{"compound": "Ti3ZnO", "space_group": "Cmcm", "system": "neutral Zn vacancy, 30-atom cell, from the pure elements", "method": "hybrid DFT (HSE06)", "remark": "doubtful: it includes the strain energy of another functional's geometry", "formation energy [eV]": 2.28}
{"compound": "MgScTiS4", "space_group": "Imma", "system": "F substituting for S (next to 1 Mg, 1 Sc and 2 Ti), 12.5% F", "method": "DFT-LDA", "density of states within about 0.4 eV of the Fermi level [states/eV per atom]": 0.530, "spin polarisation near the Fermi level [%]": 31.97, "net spin moment of the cell [μB]": 2.412, "largest spin moment on one atom [μB]": 1.139}
{"compound": "In4Al3P3As4", "space_group": "Cm", "system": "Sn substituting for In (site 3 of 4), 1 in 12", "method": "DFT (r2SCAN)", "lattice constant a [Å]": 7.162, "lattice constant b [Å]": 4.136, "lattice constant c [Å]": 23.78, "mean distance from the doped site to its 4 nearest neighbours [Å]": 2.609, "change in volume per atom [%]": 0.740}
{"compound": "VAg3Te4", "space_group": "Pmn21", "system": "point defect I_{Te} (site 3 of 3), 1 out of 16", "method": "DFT (PBEsol)", "computed gap between filled and empty levels [eV]": 0.000}
{"compound": "SnPd2P", "space_group": "Pnma", "system": "point defect S_{P}, 1 out of 8", "method": "DFT (r2SCAN)", "lattice constant a [Å]": 13.73, "lattice constant b [Å]": 3.763, "lattice constant c [Å]": 5.526, "mean distance from the doped site to its 6 nearest neighbours [Å]": 2.527, "change in volume per atom [%]": 0.329}
{"compound": "TiZrHf3Se10", "space_group": "Cm", "system": "2D sheet, 1 ML", "method": "DFT-LDA", "electron affinity [eV]": 5.46}
{"compound": "RuCoEuSi2", "space_group": "I-4m2", "method": "optB86b-vdW+U", "net magnetic moment [μB per atom]": 1.40}
{"compound": "ordered GaAs0.5Sb0.5", "space_group": "Cm", "system": "point defect Be_{Ga} (site 8 of 8), 1 out of 24", "method": "hybrid DFT (HSE06)", "computed widest gap near the Fermi level [eV]": 0.708, "computed gap between filled and empty levels [eV]": 0.000, "experiment": "undoped GaAs0.5Sb0.5 (alloy, F-43m): band gap = 0.81 eV"}
{"compound": "Cu2YLaO4", "space_group": "P-3m1", "method": "DFT (PBEsol)", "lowest optical phonon at the zone centre (negative if imaginary) [cm⁻¹]": 32.98}
{"compound": "SnGe4Si", "space_group": "P1", "system": "neutral point defect Sn_{Ge} (site 3 of 8), 24-atom host supercell", "method": "DFT (PBEsol)", "density of states within about 0.4 eV of the Fermi level [states/eV per atom]": 0.061}
{"compound": "CsHO", "space_group": "Pnma", "method": "DFT-LDA", "remark": "doubtful: it includes the strain energy of another functional's geometry", "formation energy [eV per atom]": -1.54, "experiment": "CsHO (Cmcm): formation enthalpy = -417.2 kJ/mol, or -1.441 eV/atom (298 K)"}
{"compound": "Zn5Au", "space_group": "P-62m", "system": "point defect Al_{Zn} (next to 3 Au and 9 Zn), with 3.33% aluminum", "method": "rMS-RPBEl", "density of states within about 0.4 eV of the Fermi level [states/eV per atom]": 0.221}
{"compound": "Fr3HCl2", "space_group": "P-3m1", "system": "point defect Rb_{Fr} (next to 3 Cl and 3 H), 1 out of 12", "method": "r2SCAN0", "computed widest gap near the Fermi level [eV]": 4.505, "computed gap between filled and empty levels [eV]": 4.505}
{"compound": "WTa4Se10", "space_group": "Cm", "method": "rVV10", "formation energy [eV per atom]": -0.68}
{"compound": "Ga4N2PAs", "space_group": "Pm", "system": "neutral point defect Ga_{As}, 32-atom host supercell", "method": "DFT (r2SCAN)", "density of states within about 0.4 eV of the Fermi level [states/eV per atom]": 0.089}
{"compound": "Mn3Cs2Se4", "space_group": "Ibam", "system": "point defect Fe_{Mn} (site 1 of 2), 1 out of 12", "method": "r2SCAN+rVV10", "remark": "not the ground state", "net spin moment of the cell [μB]": 59, "largest spin moment on one atom [μB]": 4.505}